HSE06 predicts that TaNbAu10 (C2/m) has a ΔHf of 0.09 eV per atom.
GW (G0W0 from PBEsol) predicts that RbCsSc2S4 (P-6m2) has a theoretical direct band gap of 3.990 eV.
rVV10 gives Tl3SeCl (C2/m) (on the lattice of Tl3SCl) a lowest Γ-point phonon frequency excluding acoustic modes (imaginary reported as negative) of 16.63 cm^-1.
PBEsol gives Nb₃Pd (Pm3̄n, cubic) a lowest Γ-point phonon frequency excluding acoustic modes (imaginary reported as negative) of 82.64 cm^-1.